Within CCSD(T)//ωB97X-D3(BJ), the gas-phase dissociative ionization e⁻ + C2H5I → C2H5⁺ + I + 2 e⁻ (parent molecule: iodoethane) is found to have a thermochemical onset at 0 K of 10.40 eV.

Within LAK on r2SCAN geometries, an In atom (bonded to 4 O at 2.04 to 2.18 Å) in amorphous phase of In-Ga-Zn-O with 5:1:6 cation stoichiometry (defect-free, melt-quenched sample 3) (remark: such values missed their lab check, which had only other elements; a learned potential made the glass) is found to have a ¹¹⁵In quadrupolar coupling constant C_Q of 338 MHz.

Within ωB97M-V/SMD//B3LYP-D4, the aqueous cleavage of the In-O bond of In(OH)2(H2O)-OZn(OH)(H2O)2 (a cluster model of an oxide of In, Ga, Zn or Sn, such as IGZO or ITO) by H3PO4 (microsolvated by 3 extra waters, 1 mol/L etchant, metal binds the entering ligand first) (remark: this method missed its lab check; the change with temperature is unreliable; the metal has fewer neighbors than in many solids, so may react far more easily than its film; the metal may hold too few waters; ωB97M-V's barriers on metals are below measured ones; forms with a further bridge, which can be much lower, were left out) is found to have an overall free-energy barrier ΔG‡ (80 °C, largest climb from the reactants or any earlier minimum) of 25.9 kJ mol⁻¹, a log10(k$_{Eyring}$/s⁻¹) per bond at 80 °C with 1 mol/L etchant of 9.0, an overall free-energy barrier ΔG‡ (160 °C, largest climb from the reactants or any earlier minimum) of 26.5 kJ mol⁻¹ and a log10(k$_{Eyring}$/s⁻¹) per bond at 160 °C with 1 mol/L etchant of 9.8.

Within r2SCAN+rVV10, a neutral Te atom on Si's site in Cl-covered Si(001)-2×1 (2.36 nm² cell) (remark: includes a rearrangement of the surface) is found to have a mean Te–host bond length with Te in the top atomic layer of 2.61 Å and a mean length of the Te atom's bonds to the host (in the third atomic layer (under a dimer row)) of 2.58 Å.

Within ωB97M-V/SMD//B3LYP-D4 with no outer waters, the aqueous species Fe(C$_2$H$_2$O$_2$S)(H$_2$O)$_4$⁺ (octahedral, sextet, ligand bound by 1 carboxyl O and 1 thiol S; ligand, in any protonation state: thioglycolate) (remark: a ligand is largely a radical, so the oxidation state is only formal) is found to have a WBI of the Fe–O bond to the ligand's carboxyl group of 0.33, a Wiberg bond order from Fe to the ligand's thiol S of 0.86, a lowest Fe–OH2 Wiberg bond index of 0.14 and a largest Fe–O(water) Wiberg bond index of 0.19.

Within rev-vdW-DF2, the reaction HfCl4* + Si* → HfCl3* + SiCl* on Si-terminated HfSi(210) (axes b < c < a) (remark: this method puts whole depositions too far uphill) is found to have a reaction energy for separately adsorbed reactants and products of 0.54 eV.

the gas-phase dissociative ionization e⁻ + Al(nBu)Cl2 → Al(nBu)Cl + Cl⁺ + 2 e⁻ was studied in PBE0-D3(BJ)//ωB97X-D3(BJ) (remark: not checked against measurements), where its thermochemical onset at 0 K equals 17.97 eV.

An In atom (bonded to 6 O; 3.57 Å from the defect) at interstitial H (charge +1; as a hydroxyl; nearest metals Ga at 2.4 Å, Ga at 2.5 Å, In at 2.7 Å, Ga at 2.8 Å and In at 3.5 Å) in InGaZnO$_4$ (amorphous, low density, 5.53 g/cm³) was studied in LAK on r2SCAN geometries (remark: such values missed their lab check, which had only other elements; a learned potential made the glass), where its ¹¹⁵In quadrupolar coupling constant C_Q equals 198 MHz.

the gas-phase ion-pair formation e⁻ + SiCl3(NHtBu) → SiCl2(NHtBu)⁺ + Cl⁻ + e⁻ was studied in r2SCAN-D4//ωB97X-D3(BJ) (remark: not checked against measurements), where its thermochemical onset at 0 K equals 7.78 eV.

SiH$_2$OCH$_3$* → CH$_3$O* + SiH$_2$* on Si-terminated TaSi$_2$(10$\bar{1}$2) was studied in optB88-vdW//rev-vdW-DF2 (remark: the same calculation in rev-vdW-DF2 missed its lab check; the surface itself rearranges), where its transition-state energy relative to the adsorbed reactant equals 0.27 eV.

A Zn atom (bonded to 5 O at 1.93 to 2.21 Å) in amorphous phase of In-Ga-Zn-O with 3:2:1 cation stoichiometry (defect-free, melt-quenched sample 1) was studied in DFT (r2SCAN) (remark: such values missed their lab check; a learned potential made the glass), where its ⁶⁷Zn quadrupole coupling constant (C_Q) equals -16.6 MHz and its asymmetry parameter η of the electric field gradient tensor equals 0.74.

Within r2SCAN+rVV10, polar orthorhombic (Pca21) Hf$_{0.5}$Zr$_{0.5}$O$_2$ with Ti on 6.25% of the cation sites ((111)-oriented film at -3% biaxial strain, single Hf$_{15}$Zr$_{15}$Ti$_2$O$_{64}$ special quasirandom structure) is found to have an effective CN of Ti of 6.3, a mean bond length at Ti sites of 2.011 Å, an effective CN of Hf of 6.8, a mean bond length at Hf sites of 2.108 Å, an effective CN of Zr of 6.7 and a mean bond length at Zr sites of 2.120 Å.

Within TASK on r2SCAN geometries, SiGe (space group F-43m) doped with 3.7×10²⁰ cm⁻³ C occupying 1.56% of the Si sublattice (ordered alloy, neutral dopants in a periodic supercell, undoped r2SCAN lattice parameters, without SOC) (remark: not checked against measurements) is found to have an electron–dopant scattering potential (rms matrix element × cell volume) for states 0.57 Å⁻¹ apart and 0.04 eV from the band edge of 8 eV Å³.

Within r2SCAN-D4//ωB97X-D3(BJ), the gas-phase dissociative electron attachment e⁻ + AlCl3(py) → AlCl2(py)⁻ (as loosely held pieces) + Cl (py: pyridine) (remark: not checked against measurements; a ground state's spin is unsure) is found to have a thermochemical onset at 0 K of 4.15 eV.

CH$_3$OH* → CH$_2$OH* + H* on Mo(110) precovered with 10.7 F/nm² (1.12 nm² surface supercell) was studied in harmonic transition-state theory on RPBE//rev-vdW-DF2 (remark: the layer has a lower arrangement that the search missed; the barrier may be too high, as the path starts above the reactants' lowest state; counts from the reactant's rearranged layer; the top may be too high, as its layer is in a higher form than the reactant's; any barrier to entering the layer is left out), where its log10 of the reactive sticking probability at 300 °C, assuming no blocking by the layer equals -15.7.

Within r2SCAN+rVV10, a 5-layer stack of WS2 in AbA CaC BcB CbC BcB stacking (anion positions in capital letters, lowest atomic plane first) is found to have a lattice constant (fixed at the monolayer value) of 3.173 Å.

Within rev-vdW-DF2, the band of the Si-H stretch of SiH bonded to three Si (2 modes per cell) at the reacting site before the step BH3(g) → BH2* + H* (at two bonded surface atoms (bare Si and bare Si)) on otherwise hydrogen-terminated Si(110) surface (1.3 nm² supercell) is found to have a mean bond length ⟨r⟩ of the stretching bonds of 1.509 Å.

The reaction O-[C4H12NSi]* + MoF6 → O-MoF5* + [C4H12NSi]F at a full inhibitor layer of bis(dimethylamino)dimethylsilane (bound by SiMe2(NMe2)2 + H* → SiC4H12N* + C2H7N; 1.8 per nm²), less one molecule per cell, on a-Al$_2$O$_3$ with an OH site density of 7.2 sites/nm² (surface cell area 1.11 nm², p = 10 Pa) was studied in transition-state theory on r2SCAN+rVV10 (remark: not checked against measurements; from a constrained structure, not a true saddle; one patch of a glass that a learned potential made; other bonds change too; the slab has a lower form; with estimated vibrations), where its log10 of net reaction events per site per second at 250 °C, disregarding competing reactions equals 1.1, its log10 of net reaction events per site per second at 400 °C, disregarding competing reactions equals 0.7 and its log10 of net reaction events per site per second at 550 °C, disregarding competing reactions equals 0.4.

an O vacancy near the interface of a HfO$_2$ and SiO$_2$ bilayer on Si(001), HfO$_2$ outermost (4.5 Å into the amorphous HfO2 from interface 2, the first interface of SiO2 with HfO2, at a site bonded to 3 Hf, Fermi level at the VBM of Si, against O2 molecules) was studied in hybrid DFT (HSE06) (remark: one site in one model; not checked against measurements), where its formation energy for a defect charge of 0 equals 6.27 eV.

polar orthorhombic (Pca21) HfO2 with Ce on 12.5% of the cation sites, with the dopants filling adjacent cation planes in turn, normal to the polar phase's c axis (stress-free, Hf28Ce4O64 cell) was studied in DFT (r2SCAN) (remark: not checked against measurements), where its K$_{VRH}$ equals 212 GPa and its Hill-averaged shear modulus equals 106 GPa.

A metal with a share of the trapped electrons at interstitial H (charge -1; with two electrons trapped on metals) in amorphous phase of In-Ga-Zn-O with 2:3:1 cation stoichiometry was studied in r2SCAN ΔSCF (remark: not checked against measurements; a learned potential made the glass; without the cell's charged background, about 0.2 eV higher per unit of positive charge; most sites may ionize in a larger cell; some sites include a lasting rearrangement of the glass; most sites are probably less stable than at charge +1), where its average In 3d binding energy shift for 7 sites occupied by In, with respect to the In average in the defect-free film equals -0.56 eV, its In 3d BE shift vs. the defect-free film's In mean (lowest of 7 In sites) equals -1.16 eV and its In 3d core-level shift (CLS) from the mean In 3d BE of the defect-free film, maximum across the 7 sites that are In equals -0.35 eV.

Within r2SCAN+rVV10, α-PbO2-type TiO2 with 1 Ca for Ti and 1 O vacancy in 16 formula units (lowest arrangement found, stress-free) (remark: this method missed its lab check; the rutile cell can't hold a distortion that may lower it; the α-PbO2-type cell is partly reconstructed; these methods wrongly put other TiO2 phases below rutile; the α-PbO2-type cell's phonons weren't tested) is found to have an E$_{rel}$ (rutile reference) of -52.9 meV per formula unit.

the reaction SiCl$_2$(OH$_2$)(g) → SiCl$_2$(g) + H$_2$O(g) was studied in B2GP-PLYP-D3(BJ)//ωB97X-D3(BJ) (remark: not checked against measurements), where its BDE at 0 K equals 0.42 eV.

Within rev-vdW-DF2//r2SCAN+rVV10, Cl-terminated Si$_{0.5}$Ge$_{0.5}$(100)-(2×1) (one Cl per dimer atom) after adsorption of 6.5 O atoms/nm² (surface unit cell of 1.23 nm²) (remark: a rebuilt layer, which a real surface needn't reach; one random arrangement of the alloy; r2SCAN+rVV10 missed its lab check on level shifts) is found to have a vacuum level shift relative to the unmodified surface, referenced to the electrostatic potential deep in the slab of -0.19 eV.

Within transition-state theory on optB88-vdW//r2SCAN+rVV10 (no better than guessing on published processes), the initial uptake of HfCl4 after the inhibitor pyrrole (100 Pa; a full layer wherever it stays) on pair of bare W(110) and, as its reference, amorphous SiO$_2$ with 4.1 OH/nm² (at 10 Pa precursor) (remark: r2SCAN+rVV10 missed its lab check on sticking probabilities; first steps on ideal surfaces, not a film's selectivity; one patch of a glass that a learned potential made; the slab has a lower form; this approach missed its lab check on selectivity; uptake on SiO2 is rough; uptake on W(110) may be too low) is found to have a log10 of the uptake rate ratio of W(110) to SiO$_2$ at 150 °C of -14.1, a log10 of the uptake rate ratio of W(110) to SiO$_2$ at 250 °C of -12.5 and a log10 of the uptake rate ratio of W(110) to SiO$_2$ at 350 °C of -11.2.

Within ωB97M-V without VV10//ωB97X-D3(BJ), gaseous TaMe3 (name: trimethyltantalum) (remark: not checked against measurements; a ground state's spin is unsure; spin-contaminated) is found to have an isotropic static electronic polarizability of 14.7 Å3.

An O atom (bonded to 3 In and 1 Ga; to 2 In and 1 Ga without the defect; 3.97 Å from the defect) at an O vacancy holding one H (charge +1; as H on metal; the missing O was bonded to 2 In and 1 Ga; nearest metals In at 1.8 Å, In at 2.0 Å, Ga at 2.8 Å, In at 3.6 Å and Ga at 3.7 Å) in amorphous indium gallium oxide with an atomic In:Ga ratio of 1:1 was studied in DFT (r2SCAN) (remark: not checked against measurements; a learned potential made the glass; includes a lasting rearrangement of the glass; without the cell's charged background, about 0.2 eV higher per unit of positive charge; with the core hole its sign may differ), where its O 1s binding energy shift in the initial-state approximation, relative to the O mean in the pristine film equals -0.59 eV and its initial-state O 1s core-level binding energy shift relative to the same atom in the defect-free structure equals -0.30 eV.

An In atom (with a share of the trapped electrons; neighbours O at 2.12, 2.15, 2.18 and 2.62 Å; nearest metal In at 2.72 Å; 2.85 Å from the defect) at interstitial H (charge -1; as a hydroxyl; nearest metals Ga at 2.4 Å, In at 2.5 Å, In at 2.8 Å, Ga at 2.9 Å and Ga at 3.0 Å) in amorphous indium gallium oxide with an atomic In:Ga ratio of 1:2 was studied in LAK ΔSCF on r2SCAN geometries (remark: not checked against measurements; a learned potential made the glass; it may ionize in a larger cell; metals trap two of the electrons, and in HSE06 such forms are almost never as stable as charge +1; without the cell's charged background, about 0.2 eV higher per unit of positive charge), where its In 3d XPS binding energy shift vs. the mean over In atoms in the defect-free film equals -0.85 eV.

The reaction O-H* + Hf(NMe2)4 → O-Hf(NMe2)3* + HNMe2 (Hf(NMe2)4 = tetrakis(dimethylamido)hafnium) at a full inhibitor layer of trichloro(propyl)silane (bound by Si(nPr)Cl3 + H* → SiC3H7Cl2* + HCl; 2.5 per nm²), less one molecule per cell, on amorphous HfO2 with 6.7 OH per nm² (1.19 nm² cell) was studied in ωB97M-V//r2SCAN+rVV10 (remark: not checked against measurements; a surface atom is drawn up, over an unknown barrier; from a constrained structure, not a true saddle; one patch of a glass that a learned potential made; the top may be a constrained point on the way into the layer), where its E$_{TS}$ − E(separated reactants) equals 0.14 eV, its activation barrier from the adsorbed state equals 1.26 eV and its transition-state destabilization by the inhibitor (positive if raised), inhibited minus uninhibited surface at their respective best sites equals 2.27 eV.

Within ωB97M-V//ωB97X-D3(BJ), gaseous OsF4 (name: osmium tetrafluoride) (remark: the singlet is spin-contaminated, so the true gap may differ much; a ground state's spin is unsure) is found to have a ΔE$_{elec}$(singlet − quintet) of 0.42 eV.

Within r2SCAN+rVV10, a Cl atom (bonded to Zr; one of 2 alike) of intact adsorbed ZrCl4 on clean Al(111) (areal coverage of 0.91 per square nanometer) is found to have a Cl-Zr bond distance of 2.39 Å and a perpendicular height above the outermost heavy atom of the adsorbate-free substrate of 3.5 Å.

Within DFT-PBEsol, anatase TiO$_2$ co-doped with 1 Y on Ti and 1 F on O sites per 8 formula units (most stable ordering identified (P1), optimized at zero stress, undistorted anatase axes labeled so that a ≤ b, single-domain state at 0 K and fixed strain) (remark: the same calculation in r2SCAN+rVV10 missed its lab check; functionals give different space groups; the cell is polar, so this may be a frozen ferroelectric's response) is found to have a relative permittivity ε$_r$ in the b direction from the D–E chord between ±1 MV/cm of 122, an induced polarization along b at 1 MV/cm (stiffer sense) of 10.05 μC/cm², an energy storage density at 1 MV/cm along b, in the stiffer direction of 3.87 J/cm³, a b-axis polarization induced by a 1 MV/cm field of the softer polarity of 11.45 μC/cm² and a volumetric capacitive energy density at 1 MV cm⁻¹ along b, for the field sign giving the larger induced polarization of 3.96 J/cm³.